DFT results

* hexagonal Hf (space group P63/mmc), P replacing Hf at the I2 fault, (0001) plane,: r²SCAN (remark: not checked against measurements) segregation energy at the site closest to the fault plane (negative = bound) -0.413 eV
* hexagonal SiC (space group P63mc), substitutional C on the Si site at the (3,1) single Shockley stacking fault on the (0001) plane, 4H polytype, Zhdanov numbers counted towards the Si face, charge 0: HSE06 on r²SCAN geometries (VASP) (remark: not checked against measurements) stacking-fault segregation energy (site closest to the fault plane, bulk k-site reference, negative if favorable) 0.021 eV, segregation energy E_seg from the bulk cubic (k) site to the most favourable site near the fault (negative for binding) -0.009 eV
* Ge_Si defect 0.6 Å beneath the Co/Si-terminated (100) surface of CoSi: rev-vdW-DF2 (remark: this method missed its lab check on pure metals) segregation energy relative to the equivalent site 4.4 Å below the surface (negative if this site is favored) -0.45 eV
* cubic GaAs (space group F-43m), Ca_Ga at the (111) intrinsic stacking fault, charge -1: PBEsol on rescaled r²SCAN geometries (VASP) (remark: not checked against measurements; uncertain by about 0.005 eV from the potential step across the fault) dopant segregation energy at the site closest to the fault plane, taken from the side of the polar fault with the lower dopant energy, negative values meaning segregation is favored -0.164 eV
* hexagonal Si (space group P63/mmc), Si-site Te substitution at the I3 (T2) fault lying in the (0001) plane, charge 0: r²SCAN (VASP) (remark: not checked against measurements) segregation energy at the site closest to the fault plane (negative = bound) 0.062 eV, ΔE_seg (most favorable site near the fault, negative = segregation favored) -0.031 eV, change in fault energy per 1% of sites, estimated for a dilute random solid solution 1.7 mJ/m²
* gold (space group Fm-3m), tellurium replacing gold at the intrinsic stacking fault on the (111) plane: RPBE on rescaled r²SCAN geometries (VASP) (remark: not checked against measurements) segregation energy at the site closest to the fault plane (negative = bound) -0.112 eV
* cubic Rh (space group Fm-3m), Be_Rh at the unstable stacking fault along the 1/6[11-2] slip path on (111): RPBE on r²SCAN geometries (remark: not checked against measurements) segregation energy at the site closest to the fault plane (negative = bound) -0.081 eV
* hexagonal GaN (space group P63mc), V_N at the I2 basal-plane stacking fault on (0001), charge +1: HSE06 on r²SCAN geometries (remark: not checked against measurements) dopant segregation energy at the site closest to the fault plane, taken from the side of the polar fault with the lower dopant energy, negative values meaning segregation is favored 0.044 eV, dopant segregation energy at the most favorable site near the fault, taken from the side of the polar fault with the lower dopant energy, negative values meaning segregation is favored 0.008 eV